At the DFT (PBE) level, trigonal Al<sub>2</sub>AsSb (#156) (under uniaxial strain of +4.5% in the [1-100] direction, other dimensions fixed) shows a min. optical phonon freq. at Γ (imag. as negative) of 55.07 cm-1. According to Stillinger-Weber (force field), trigonal Zn<sub>2</sub>Hg<sub>2</sub>S<sub>3</sub>Te (#156) has a min. optical phonon freq. at Γ (imag. as negative) of 36.72 cm-1. According to DFT (PBEsol), a sheet of TaS2 has a min. optical phonon freq. at Γ (imag. as negative) of 225.5 cm-1. According to PBEsol+D3(BJ)-ATM, hexagonal GeSiC<sub>2</sub> (#187) (uniaxially strained by +1% along [0001]) has a min. optical phonon freq. at Γ (imag. as negative) of 51.18 cm-1, an ε<sub>∞</sub> (isotropic average) of 9.725 and a n<sub>avg</sub> (long-wavelength limit, mean over directions) of 3.119. According to DFT (PBEsol), Fe3AlC (Pm-3m) (on the lattice of Ti3AlC) has a min. optical phonon freq. at Γ (imag. as negative) of 107.8 cm-1. At the DFT (PBE) level, a sheet of InSe (-2% biaxial strain in its plane) shows a min. optical phonon freq. at Γ (imag. as negative) of 34.81 cm-1. At the DFT (PBEsol) level, tetragonal TiS<sub>2</sub> (#137) (at p = 8 GPa) shows a min. optical phonon freq. at Γ (imag. as negative) of -117.5 cm-1. At the PET-OMAD-S+D3(BJ) (machine-learned potential) level, rhombohedral AlGaP<sub>2</sub> (#160) (at the lattice parameters of GaAlAs<sub>2</sub>) shows a min. optical phonon freq. at Γ (imag. as negative) of 96.41 cm-1. At the DFT (PBE) level, WGe2 (I4/mmm) shows a min. optical phonon freq. at Γ (imag. as negative) of 162.1 cm-1. According to PBE+D3, trigonal Cd<sub>2</sub>STe (#156) has a min. optical phonon freq. at Γ (imag. as negative) of 21.80 cm-1. At the DFT-LDA level, WMoSe4 (P-6m2) shows a min. optical phonon freq. at Γ (imag. as negative) of 27.06 cm-1. At the DFT (PBE) level, tetragonal PtS (biaxially strained by -0.75% in the (001) plane) shows a min. optical phonon freq. at Γ (imag. as negative) of 104.5 cm-1. According to SevenNet-0 (machine-learned potential), tetragonal In<sub>2</sub>PSb (#123) has a min. optical phonon freq. at Γ (imag. as negative) of -88.04 cm-1. According to MACE-MPA-0 (machine-learned potential), trigonal AlInPAs (#156) has a min. optical phonon freq. at Γ (imag. as negative) of 80.96 cm-1. At the r²SCAN+D3(BJ) level, tetragonal Au<sub>5</sub>HBr<sub>4</sub> (#139) shows a min. optical phonon freq. at Γ (imag. as negative) of -489.4 cm-1. According to PET-OMat-S (machine-learned potential), orthorhombic CdNiY<sub>2</sub>Mg (#65) has a min. optical phonon freq. at Γ (imag. as negative) of 62.21 cm-1. According to MACE-MPA-0 (machine-learned potential), monoclinic Ta<sub>2</sub>W<sub>2</sub>GeSi<sub>7</sub> (#6) has a min. optical phonon freq. at Γ (imag. as negative) of 112.6 cm-1. At the PW91 level, tetragonal Na<sub>3</sub>Cl<sub>2</sub>Br (#139) ((110)-plane biaxial strain: +3%, cell clamped out of plane) shows a min. optical phonon freq. at Γ (imag. as negative) of 54.46 cm-1. According to MACE-MPA-0 (machine-learned potential), monoclinic IrMoSe<sub>2</sub>Te<sub>2</sub> (#10) has a min. optical phonon freq. at Γ (imag. as negative) of 56.20 cm-1. When NbKO3 (Amm2) is measured, the electronic permittivity is 4.69 and the refractive index is 2.33 (at 633 nm). When NbKO3 (orthorhombic, Amm2) is measured, the size of the birefringence is 0.1789 (single crystal, at 532 nm). At the DFT (PBEsol) level, rhombohedral NbKO<sub>3</sub> (#160) shows a min. optical phonon freq. at Γ (imag. as negative) of 179.3 cm-1, an ε<sub>∞</sub> (isotropic average) of 5.547, a n<sub>avg</sub> (long-wavelength limit, mean over directions) of 2.355 and a refractive index difference n<sub>e</sub> − n<sub>o</sub> of -0.088. According to MACE-MPA-0+D3(BJ) (machine-learned potential), cubic Ag<sub>2</sub>O (#224) has a min. optical phonon freq. at Γ (imag. as negative) of 27.18 cm-1. At the r2SCAN meta-GGA level, hexagonal MgLiC<sub>12</sub> (#191) shows a min. optical phonon freq. at Γ (imag. as negative) of 95.08 cm-1. At the DFT (PBE) level, trigonal Al<sub>2</sub>GaYN<sub>4</sub> (#156) (uniaxially strained by -1% along [0001]) shows a min. optical phonon freq. at Γ (imag. as negative) of 70.40 cm-1, an ε<sub>∞</sub> (isotropic average) of 5.934, a n<sub>avg</sub> (long-wavelength limit, mean over directions) of 2.436 and a refractive index difference n<sub>e</sub> − n<sub>o</sub> of -0.097. According to PET-OMat-S (machine-learned potential), trigonal In<sub>3</sub>Ag<sub>2</sub>Au<sub>3</sub>Pd<sub>4</sub> (#164) has a min. optical phonon freq. at Γ (imag. as negative) of 29.30 cm-1. At the DFT (PBEsol) level, orthorhombic TiSi (#65) (uniaxially strained by -1% along [010]) shows a min. optical phonon freq. at Γ (imag. as negative) of 152.6 cm-1. At the PET-OMat-S+D3(BJ) (machine-learned potential) level, Cd2HgSeTe2 (P3m1) shows a min. optical phonon freq. at Γ (imag. as negative) of 19.89 cm-1. According to DFT (PBEsol), cubic BaCa<sub>3</sub>O (#221) has a min. optical phonon freq. at Γ (imag. as negative) of -175.0 cm-1. At the vdW-DF-cx level, hexagonal close-packed Ti shows a min. optical phonon freq. at Γ (imag. as negative) of 128.2 cm-1. According to DFT-LDA, rhombohedral AlGaN<sub>2</sub> (#160) (biaxially strained by +1% in the (0001) plane) has a min. optical phonon freq. at Γ (imag. as negative) of 181.1 cm-1. According to DFT-LDA, hexagonal PbScPBr<sub>2</sub> (#187) (at p = 4.5 GPa) has a min. optical phonon freq. at Γ (imag. as negative) of -171.6 cm-1. At the r2SCAN meta-GGA level, rhombohedral ScGa<sub>5</sub>N<sub>6</sub> (#146) (at the lattice parameters of Ga<sub>5</sub>AlN<sub>6</sub>) shows a min. optical phonon freq. at Γ (imag. as negative) of 139.2 cm-1. At the PBE+D3(BJ) level, orthorhombic Au<sub>2</sub>BrI (#38) (at the lattice parameters of Au<sub>2</sub>ClI) shows a min. optical phonon freq. at Γ (imag. as negative) of 48.88 cm-1.